Calculated properties

Holes in tetragonal AgBS$_2$ (I-42d) was studied in HSE06 + spin-orbit coupling, where its thermopower at 900 K for a doping level of 1e+18 cm⁻³ equals 817 μV K⁻¹, its thermopower at 900 K for a doping level of 1e+19 cm⁻³ equals 619 μV K⁻¹, its thermopower at 900 K for a doping level of 1e+20 cm⁻³ equals 421 μV K⁻¹ and its thermopower at 900 K for a doping level of 1e+21 cm⁻³ equals 229 μV K⁻¹.
Within HSE06 + spin-orbit coupling, holes in monoclinic CdZn$_2$Te$_3$ (Cc) is found to have a thermopower at 900 K for a doping level of 1e+18 cm⁻³ of 608 μV K⁻¹, a thermopower at 900 K for a doping level of 1e+19 cm⁻³ of 411 μV K⁻¹, a thermopower at 900 K for a doping level of 1e+20 cm⁻³ of 221 μV K⁻¹ and a thermopower at 900 K for a doping level of 1e+21 cm⁻³ of 78 μV K⁻¹.
Free carriers (electrons) in monoclinic RhSbS$_4$ (C2/m) was studied in HSE06 + spin-orbit coupling, where its thermopower at 900 K for a doping level of 1e+18 cm⁻³ equals -745 μV K⁻¹, its thermopower at 900 K for a doping level of 1e+19 cm⁻³ equals -547 μV K⁻¹, its thermopower at 900 K for a doping level of 1e+20 cm⁻³ equals -349 μV K⁻¹ and its thermopower at 900 K for a doping level of 1e+21 cm⁻³ equals -154 μV K⁻¹.
Free carriers (electrons) in orthorhombic Te$_2$SO$_7$ (Pmn2$_1$) was studied in r2SCAN + spin-orbit coupling, where its thermopower at 900 K for a doping level of 1e+18 cm⁻³ equals -764 μV K⁻¹, its thermopower at 900 K for a doping level of 1e+19 cm⁻³ equals -566 μV K⁻¹, its thermopower at 900 K for a doping level of 1e+20 cm⁻³ equals -368 μV K⁻¹ and its thermopower at 900 K for a doping level of 1e+21 cm⁻³ equals -177 μV K⁻¹.
Holes in scheelite-type lutetium vanadate (I4$_1$/a) was studied in HSE06 + spin-orbit coupling, where its thermopower at 900 K for a doping level of 1e+18 cm⁻³ equals 853 μV K⁻¹, its thermopower at 900 K for a doping level of 1e+19 cm⁻³ equals 655 μV K⁻¹, its thermopower at 900 K for a doping level of 1e+20 cm⁻³ equals 457 μV K⁻¹ and its thermopower at 900 K for a doping level of 1e+21 cm⁻³ equals 259 μV K⁻¹.
Within HSE06 + spin-orbit coupling, holes in C3H12NNaO8P2 (P-1) (remark: The holes are so heavy that they may hop rather than move in bands, which the calculation assumes) is found to have a thermopower at 900 K for a doping level of 1e+18 cm⁻³ of 734 μV K⁻¹, a thermopower at 900 K for a doping level of 1e+19 cm⁻³ of 536 μV K⁻¹, a thermopower at 900 K for a doping level of 1e+20 cm⁻³ of 336 μV K⁻¹ and a thermopower at 900 K for a doping level of 1e+21 cm⁻³ of 124 μV K⁻¹.
Within HSE06 + spin-orbit coupling, holes in rhombohedral CdAlSbTe (R3m) is found to have a thermopower at 900 K for a doping level of 1e+18 cm⁻³ of 586 μV K⁻¹, a thermopower at 900 K for a doping level of 1e+19 cm⁻³ of 391 μV K⁻¹, a thermopower at 900 K for a doping level of 1e+20 cm⁻³ of 214 μV K⁻¹ and a thermopower at 900 K for a doping level of 1e+21 cm⁻³ of 83 μV K⁻¹.
Free carriers (electrons) in orthorhombic La$_2$Si$_4$CN$_6$ (Pnma) was studied in HSE06 + spin-orbit coupling, where its thermopower at 900 K for a doping level of 1e+18 cm⁻³ equals -680 μV K⁻¹, its thermopower at 900 K for a doping level of 1e+19 cm⁻³ equals -482 μV K⁻¹, its thermopower at 900 K for a doping level of 1e+20 cm⁻³ equals -286 μV K⁻¹ and its thermopower at 900 K for a doping level of 1e+21 cm⁻³ equals -104 μV K⁻¹.
Within r2SCAN + spin-orbit coupling, holes in Sr3P4O13 (P-1) (remark: The holes are so heavy that they may hop rather than move in bands, which the calculation assumes) is found to have a thermopower at 900 K for a doping level of 1e+18 cm⁻³ of 779 μV K⁻¹, a thermopower at 900 K for a doping level of 1e+19 cm⁻³ of 581 μV K⁻¹, a thermopower at 900 K for a doping level of 1e+20 cm⁻³ of 382 μV K⁻¹ and a thermopower at 900 K for a doping level of 1e+21 cm⁻³ of 182 μV K⁻¹.
Holes in tetragonal ScZrTaO$_6$ (P4$_2$nm) was studied in HSE06 + spin-orbit coupling, where its thermopower at 900 K for a doping level of 1e+18 cm⁻³ equals 717 μV K⁻¹, its thermopower at 900 K for a doping level of 1e+19 cm⁻³ equals 518 μV K⁻¹, its thermopower at 900 K for a doping level of 1e+20 cm⁻³ equals 322 μV K⁻¹ and its thermopower at 900 K for a doping level of 1e+21 cm⁻³ equals 142 μV K⁻¹.
Holes in trigonal silver hexafluorotitanate (Ag$_2$TiF$_6$) (P-31m) was studied in r2SCAN + spin-orbit coupling (remark: The holes are so heavy that they may hop rather than move in bands, which the calculation assumes), where its thermopower at 900 K for a doping level of 1e+18 cm⁻³ equals 922 μV K⁻¹, its thermopower at 900 K for a doping level of 1e+19 cm⁻³ equals 724 μV K⁻¹, its thermopower at 900 K for a doping level of 1e+20 cm⁻³ equals 526 μV K⁻¹ and its thermopower at 900 K for a doping level of 1e+21 cm⁻³ equals 326 μV K⁻¹.
Holes in SrCaLaSbO6 (Pc) was studied in HSE06 + spin-orbit coupling (remark: The holes are so heavy that they may hop rather than move in bands, which the calculation assumes), where its thermopower at 900 K for a doping level of 1e+18 cm⁻³ equals 852 μV K⁻¹, its thermopower at 900 K for a doping level of 1e+19 cm⁻³ equals 654 μV K⁻¹, its thermopower at 900 K for a doping level of 1e+20 cm⁻³ equals 456 μV K⁻¹ and its thermopower at 900 K for a doping level of 1e+21 cm⁻³ equals 258 μV K⁻¹.
Within r2SCAN + spin-orbit coupling, electrons in C7H6CuIN4 (C2) (remark: The electrons are so heavy that they may hop rather than move in bands, which the calculation assumes) is found to have a thermopower at 900 K for a doping level of 1e+18 cm⁻³ of -785 μV K⁻¹, a thermopower at 900 K for a doping level of 1e+19 cm⁻³ of -594 μV K⁻¹, a thermopower at 900 K for a doping level of 1e+20 cm⁻³ of -395 μV K⁻¹ and a thermopower at 900 K for a doping level of 1e+21 cm⁻³ of -190 μV K⁻¹.
Holes in post-aragonite strontium carbonate was studied in r2SCAN + spin-orbit coupling, where its thermopower at 900 K for a doping level of 1e+18 cm⁻³ equals 779 μV K⁻¹, its thermopower at 900 K for a doping level of 1e+19 cm⁻³ equals 581 μV K⁻¹, its thermopower at 900 K for a doping level of 1e+20 cm⁻³ equals 384 μV K⁻¹ and its thermopower at 900 K for a doping level of 1e+21 cm⁻³ equals 195 μV K⁻¹.
Within HSE06 + spin-orbit coupling, electrons in Sr(PF6)F (P-1) is found to have a thermopower at 900 K for a doping level of 1e+18 cm⁻³ of -569 μV K⁻¹, a thermopower at 900 K for a doping level of 1e+19 cm⁻³ of -372 μV K⁻¹ and a thermopower at 900 K for a doping level of 1e+20 cm⁻³ of -185 μV K⁻¹.
Within r2SCAN + spin-orbit coupling, electrons in Sr2Pd3O8 (R-3m) (remark: The undoped crystal's own electrons and holes change the coefficient by 10 μV/K or more up to 10¹⁸ per cm³ at 600 K and up to 10¹⁹ at 900 K, and the second set's often at heavier doping and lower temperature too. Those values hang on the gap, and on giving electrons and holes the same relaxation time. r2SCAN usually makes a gap too narrow. HSE06 gives these bands a gap of 2.35 eV) is found to have a thermopower at 900 K for a doping level of 1e+18 cm⁻³ of -146 μV K⁻¹, a thermopower at 900 K for a doping level of 1e+19 cm⁻³ of -377 μV K⁻¹, a thermopower at 900 K for a doping level of 1e+20 cm⁻³ of -392 μV K⁻¹ and a thermopower at 900 K for a doping level of 1e+21 cm⁻³ of -196 μV K⁻¹.